{"formula": "Ge(100)-(2×1), with one H on each dimer atom", "case": "etch step (*Ge)Ge(OH)3 + H2O(g) + NH3(g) → *GeH + Ge(OH)4(g) + NH3(g) (H2O breaking the last Ge-Ge back bond, with NH3 as the proton's relay; once the site has reacted with 2 H2O), 1.28 nm² cell", "xc": "r²SCAN+rVV10", "remark": "may include the relief of strain in an etched pit", "Δμ per cell along the outward normal (final minus initial surface, any gaseous product removed) [e Å]": -0.03}
{"formula": "H/Si(001)-(2×1) surface", "case": "neutral Al atom on Si's site, 2.36 nm² supercell", "xc": "r²SCAN+rVV10", "remark": "a state is metallic, and so sensitive to the k-mesh", "change in the cell's outward dipole (with Al in the second atomic layer, from the slab with Al in the ninth atomic layer) [e Å]": -0.39, "change in the cell's outward dipole (with Al in the fourth atomic layer (between the dimer rows), from the slab with Al in the ninth atomic layer) [e Å]": -0.31}
{"formula": "amorphous Si2N2O with 1.7 NH2, 3.4 OH and 3.4 NH per nm²", "case": "etch step (*N)(*O)2Si(OH) + H2O(g) → (*N)(*O)Si(OH)2 + *OH (H2O breaking the Si-O back bond, with a neighbouring group of the surface as the proton's relay), at the Si that starts bonded to O at 1.62, O at 1.63, O at 1.63 and N at 1.71 Å, whose 1.63 Å bond breaks, 1.18 nm² cell", "xc": "r²SCAN+rVV10", "remark": "its edge-sharing tetrahedra may be unusually reactive; one patch of a glass that a learned potential made; one site of one small amorphous model; the surface is metastable, as it has a lower form", "Δμ⊥ per cell (initial surface → adsorbed products, outward positive) [e Å]": 0.18}
{"formula": "Si0.5Ge0.5(100) with each Si–Ge dimer capped by OH at Si and H at Ge, alternating sides along the row", "case": "etch step (*GeH)(*Si)2Si(OH) + HF(g) + HF(g) → (*GeH)(*Si)2SiF + HF(g) + H2O(g) (HF replacing OH, with a second HF as the proton's relay), reacting Si initially bonded to O (1.66 Å), Si (2.35 Å), Si (2.36 Å) and Ge (2.47 Å), breaking the 1.66 Å bond, cell area 1.22 nm²", "xc": "r²SCAN+rVV10", "remark": "one random arrangement of the alloy", "Δμz per cell (TS − initial surface, z pointing out of the surface) [e Å]": -0.02, "Hirshfeld charge on the reacting Si atom at the transition state [e]": 0.18, "Hirshfeld charge on the reacting O atom at the transition state [e]": -0.14, "Δμ per cell along the outward normal (final minus initial surface, any gaseous product removed) [e Å]": -0.19}
{"formula": "(0001) face of beta-Si3N4 bearing 6.0 fluorine atoms and 6.0 NH groups per square nanometer", "case": "etch step (*N)SiF3 + COF2(g) → *N(COF) + SiF4(g) (COF2 breaking the last Si-N back bond; once the site has reacted with 2 HF), 1.50 nm² surface cell", "xc": "r²SCAN+rVV10", "Δμz per cell (TS − initial surface, z pointing out of the surface) [e Å]": -0.27, "Δμ per cell along the outward normal (final minus initial surface, any gaseous product removed) [e Å]": -0.11}
{"formula": "OH-terminated α-cristobalite SiO2(101) with 4.9 OH nm⁻² as single silanols", "case": "reaction Mg-O-H* + SiMe3(NMe2) → Mg-O-SiMe3* + HNMe2 (next cycle's ligand exchange; following O-H* + MgCp2 → O-Mg(C5H5)* + CpH and then O-Mg(C5H5)* + H2O → O-Mg(OH)* + CpH; the grafted Mg is bonded to two O and one OH of the surface), 1.63 nm² supercell", "xc": "r²SCAN+rVV10", "remark": "the reference surface relaxed to a lower form; the saddle covers only part of the step; the starting fragment isn't quite the equation's", "change in the supercell dipole moment along the outward surface normal from the pre-reaction surface to the TS [e Å]": 0.07}
{"formula": "Si(111), with one H on each top Si atom", "case": "etch step (*Si)3Si(CH3) + HCl(g) → (*Si)2SiCl(CH3) + *SiH (HCl breaking the Si-Si back bond), 1.15 nm² cell", "xc": "r²SCAN+rVV10", "Δμz per cell (TS − initial surface, z pointing out of the surface) [e Å]": -0.42, "Hirshfeld charge on the reacting Cl atom at the transition state [e]": -0.22, "Hirshfeld charge on the reacting H atom at the transition state [e]": -0.03, "Δμ⊥ per cell (initial surface → adsorbed products, outward positive) [e Å]": -0.10}
{"formula": "bare (001)-oriented monoclinic ZrO2 surface", "case": "etch step *ZrBr + HBr(g) → *ZrBr-Br + H (on 1 O), where Br is shared with Zr (HBr splitting its H-Br bond; once the site has reacted with 1 HBr), 1.07 nm² surface cell", "xc": "r²SCAN+rVV10", "remark": "the saddle may be that of another motion; the surface is metastable, as it has a lower form", "Δμz per cell (TS − initial surface, z pointing out of the surface) [e Å]": 0.08}
{"formula": "unpassivated β-Ga2O3 (010) surface", "case": "etch step Cl2(g) → Cl (on 1 O) + Cl (on 2 Ga), with the surface's O-Ga formed (Cl2 breaking its Cl-Cl bond), 1.37 nm² surface cell", "xc": "r²SCAN+rVV10", "remark": "the surface is metastable, as it has a lower form", "Δμ⊥ per cell (initial surface → adsorbed products, outward positive) [e Å]": 0.04}
{"formula": "bare amorphous InGaZnO4", "case": "etch step COF2(g) → COF (on 1 Ga and 1 O) + F (on 2 Zn), with the surface's O-Ga and In-O formed (COF2 breaking its C-F bond), 1.16 nm² cell", "xc": "r²SCAN+rVV10", "remark": "one patch of a glass that a learned potential made; the saddle covers only a later part of the step", "Δμz per cell (TS − initial surface, z pointing out of the surface) [e Å]": -0.15}
{"formula": "H-covered GaP(001)-2×2", "case": "reaction GaCl3(g) + H* → GaCl2* + HCl(g) (exchange with a surface group; the molecule's Cl atom bonds to the surface group's H atom, and the rest of the molecule stays on the surface) at a surface P atom, one H on each dimer, 1.18 nm² cell", "xc": "r²SCAN+rVV10", "Δμz per cell (z outward, surface after the step minus surface before, any gaseous product removed) [e Å]": -0.25}
{"formula": "clean AlAs(001) c(4×4)β", "case": "reaction Sb2(g) → Sb2* (adsorption of a growth species), 1.28 nm² supercell", "xc": "r²SCAN+rVV10", "remark": "a bond of the slab itself opens; includes a rearrangement of the surface", "change in the cell's outward dipole (with the molecule adsorbed, from the slab before adsorption) [e Å]": 0.09}
{"formula": "pristine GaAs(110)", "case": "etch step NF3(g) → F (on 1 Ga) + NF2 (on 1 As) (NF3 breaking its N-F bond), 1.35 nm² surface cell", "xc": "r²SCAN+rVV10", "Δμz per cell (TS − initial surface, z pointing out of the surface) [e Å]": 0.12, "Δμ⊥ per cell (initial surface → adsorbed products, outward positive) [e Å]": -0.36}
{"formula": "anatase TiO2(101) without adsorbates", "case": "reaction AlMe3 → AlMe2* + Me* (dissociative adsorption), 1.16 nm² supercell", "xc": "r²SCAN+rVV10", "product-state change in the outward cell dipole, referenced to the surface before the step [e Å]": 0.03}
{"formula": "pristine In0.5Ga0.5As(110)", "case": "etch step *In + *AsH2 + HF(g) → *In-F + AsH3(g) (HF turning AsH2 into AsH3, with its F going to In; once the site has reacted with 2 HF), 1.46 nm² surface cell", "xc": "r²SCAN+rVV10", "remark": "the alloy is an ordered stand-in", "Δμ per cell along the outward normal (final minus initial surface, any gaseous product removed) [e Å]": -0.22}